Simulation summary

| compound | symmetry | system | method | remark | result |
|---|---|---|---|---|---|
| Si–N scission by OH⁻(aq) in SiH(NH₂)₂-NHSiH₃ (H-rich nitride/polysilazane cluster model) | - | 3 further explicit waters, etchant at 1 mol/L, associative path | ωB97M-V/SMD//B3LYP-D4 | this method missed its lab check | free energy of the pre-reaction complex with respect to the isolated reactants at 25 °C 29.9 kJ/mol; ΔG‡(TS1) vs. separated reactants (Si–O formation, 25 °C) 54.5 kJ/mol; relative free energy ΔG of the adduct IM1 at 25 °C (separated reactants taken as zero) 18.5 kJ/mol; G(TS2) − G(separated reactants) for H transfer at 25 °C 56.6 kJ/mol; ΔG(separated reactants → adduct Int2) at 25 °C 40.7 kJ/mol; ΔG(TS3, Si–N cleavage) vs. separated reactants at 25 °C 46.4 kJ/mol |
| zinc-blende GaAs | F-43m | B on Ga's site, charge 0, Td symmetry | PBEsol at r2SCAN's lattice | - | average distance between the defect B and its 4 neighbouring As atoms in a supercell of 64 lattice sites sampled at a single k-point 2.168 Å |
| gas-phase electron-impact dissociative ionization W(NO) + e⁻ → NO⁺ + W + 2e⁻ | - | - | B2GP-PLYP-D3(BJ)//ωB97X-D3(BJ) | not checked against measurements; a ground state's spin is unsure | thermochemical onset at 0 K 12.24 eV |
| bare TiN(100) | - | inhibitor layer of butyl(dimethylamino)dimethylsilane (bound by SiMe2(nBu)(NMe2) → SiC8H20N* + ½ H2), 1.78 nm² cell | r2SCAN+rVV10 | this method missed its lab check on layers' densities and losses; this layer may not form | saturation coverage, until sites run out or further molecules gain over 0.5 eV less than the first 1.7 molecules per nm² |
| amorphous SiO2 with 4.1 OH per nm² | - | reaction O-H* + Ru(dmbd)(CO)3 → O-Ru(CO)3(dmbd·H)* (Ru(dmbd)(CO)3 = tricarbonyl(2,3-dimethylbutadiene)ruthenium) at a full inhibitor layer of butylphosphonic acid (bound by BuPO3H2 + OH* → PC4H10O3* + H2O; 3.4 per nm²), 1.45 nm² cell, gas at 10 Pa | transition-state theory on r2SCAN+rVV10 | not checked against measurements; from a constrained structure, not a true saddle; one patch of a glass that a learned potential made; the slab has a lower form; with estimated vibrations | log10(ν / s⁻¹) of the reaction out of the adsorbed state at 250 °C 13.6; log10 of the forward rate constant from the adsorbed state (s⁻¹) at 250 °C -35.9 |
| N₂H₄* dissociation into NH₂NH* + H* on the Ru(0001) surface at an acac coverage of 2.5 nm⁻² | - | 1.59 nm² cell, acac: acetylacetonate | r2SCAN+rVV10//rev-vdW-DF2 | the same calculation in rev-vdW-DF2 missed its lab check on clean surfaces' barriers; the barrier may be too high, as the path starts above the reactants' lowest state; any barrier to entering the layer is left out | transition-state level on the energy profile, with the gas-phase reactant as zero -1.12 eV |
| amorphous In-Ga-Zn oxide (In:Ga:Zn = 4:2:3) | - | O atom (bonded to 2 In and 2 Zn at 1.95 to 2.24 Å), defect-free, quenched sample 2 | LAK on r2SCAN geometries | such values missed their lab check; a learned potential made the glass | ¹⁷O quadrupolar coupling constant C_Q 1.46 MHz |
| clean NiAl(110) slab | - | surface Al atom (bonded to 6 Ni and 4 Al, and to Cl of the adsorbate; 0.1 Å above the adsorbate-free surface's top heavy atom) beside intact adsorbed MoOCl4, coverage 1.08 per nm² | r2SCAN ΔSCF on r2SCAN+rVV10 geometries | its lab check passed, but had no case like this; may be in another magnetic state; at best metastable, as a reacted form is lower | ΔEB(Al 2p3/2) relative to the substrate line 0.39 eV; Al 2p3/2 initial-state shift vs. the substrate line 0.48 eV; final-state (screening) contribution to the Al 2p3/2 binding energy shift from the substrate line -0.09 eV |
| the gas-phase dissociative electron attachment e⁻ + InH3(OMe2) → InH2(OMe2) + H⁻ | - | - | ωB97M-V//ωB97X-D3(BJ) | not checked against measurements | thermochemical onset at 0 K 2.40 eV |
| OH-terminated amorphous Al₂O₃ (7.2 OH nm⁻²) | - | reaction Mo(CO)6 → Mo(CO)5* + CO at a full inhibitor layer of benzenethiol (bound by PhSH + OH* → C6H5S* + H2O; 2.7 per nm²), 1.11 nm² cell | r2SCAN+rVV10 | an unconfirmed saddle; one patch of a glass that a learned potential made; the slab has a lower form | interatomic distance between the reacting molybdenum and oxygen atoms at the transition state 2.78 Å; interatomic distance between the reacting molybdenum and carbon atoms at the transition state 2.71 Å |
| AlSc | No. 221 | native Sc interstitial (Scᵢ), Sc-Sc dumbbell on Sc's site, oriented about ⟨101⟩ | PBEsol + dilute-defect thermodynamics with r2SCAN vibrations | not checked against measurements | lg cd at thermal equilibrium, 400 °C, stoichiometric material, cd per lattice site -26.9; log10 of the equilibrium defect site fraction (per lattice site) at 400 °C, 0.2 at.% Al excess -28.7; log10 of the equilibrium defect site fraction (per lattice site) at 400 °C, 0.2 at.% Sc excess -25.2 |
| Σ41 (540)[001] symmetric tilt grain boundary in CsCl-type RuAl | - | - | r²SCAN | a lower structure may exist; may depend on the cell's size | shortest Al–Al interatomic distance 2.71 Å; shortest aluminum-ruthenium distance 2.42 Å; shortest Ru–Ru interatomic distance 2.35 Å |